Calculated properties

Calculations on Zr32GeTe31 (Cm, no. 8) with DFT-r2SCAN (remark: metallic, and in good metals electrons carry most of the heat) yield a Debye mean of the sound speeds of 2.85 km/s, a highest sound speed in any direction of 5.12 km/s, a lowest sound speed in any direction of 1.95 km/s, an acoustic impedance of a polycrystal of 33.9 MRayl and a least lattice thermal conductivity at 300 K by Cahill's model of 0.61 W/(m K).

With DFT-r2SCAN, we obtain for LiCr2B6 (P6/mmm) (remark: metallic, and in good metals electrons carry most of the heat) a Debye mean of the sound speeds of 7.51 km/s, a highest sound speed in any direction of 12.04 km/s, a lowest sound speed in any direction of 6.34 km/s, an acoustic impedance of a polycrystal of 43.3 MRayl and a least lattice thermal conductivity at 300 K by Cahill's model of 1.89 W/(m K).

Calculations on La8Ir24Ga15As (Cmm2) with DFT-r2SCAN (remark: metallic, and in good metals electrons carry most of the heat) yield a Debye mean of the sound speeds of 2.92 km/s, a highest sound speed in any direction of 4.92 km/s, a lowest sound speed in any direction of 2.54 km/s, an acoustic impedance of a polycrystal of 64.1 MRayl and a least lattice thermal conductivity at 300 K by Cahill's model of 0.76 W/(m K).

With r2SCAN+rVV10, we obtain for calcite-type gallium borate (R-3c, no. 167) a Debye mean of the sound speeds of 5.38 km/s, a highest sound speed in any direction of 9.69 km/s, a lowest sound speed in any direction of 4.25 km/s, an acoustic impedance of a polycrystal of 43.7 MRayl and a least lattice thermal conductivity at 300 K by Cahill's model of 1.68 W/(m K).

With DFT-r2SCAN, we obtain for BaCa7F16 (Fm-3m, no. 225) a Debye mean of the sound speeds of 3.67 km/s, a highest sound speed in any direction of 6.61 km/s, a lowest sound speed in any direction of 2.98 km/s, an acoustic impedance of a polycrystal of 21.9 MRayl and a least lattice thermal conductivity at 300 K by Cahill's model of 1.04 W/(m K).

With r2SCAN+rVV10, we obtain for NaCdBi (Pnma, no. 62) (remark: metallic, and in good metals electrons carry most of the heat) a Debye mean of the sound speeds of 1.53 km/s, a highest sound speed in any direction of 3.03 km/s, a lowest sound speed in any direction of 0.95 km/s, an acoustic impedance of a polycrystal of 18.2 MRayl and a least lattice thermal conductivity at 300 K by Cahill's model of 0.32 W/(m K).

Calculations on SrAuIn (Pnma) with r2SCAN+rVV10 (remark: metallic, and in good metals electrons carry most of the heat) yield a Debye mean of the sound speeds of 1.78 km/s, a highest sound speed in any direction of 3.66 km/s, a lowest sound speed in any direction of 1.29 km/s, an acoustic impedance of a polycrystal of 27.6 MRayl and a least lattice thermal conductivity at 300 K by Cahill's model of 0.40 W/(m K).

Calculations on MgHgTe2 (R3m) with DFT-r2SCAN yield a Debye mean of the sound speeds of 1.70 km/s, a highest sound speed in any direction of 3.37 km/s, a lowest sound speed in any direction of 1.17 km/s, an acoustic impedance of a polycrystal of 18.0 MRayl and a least lattice thermal conductivity at 300 K by Cahill's model of 0.32 W/(m K).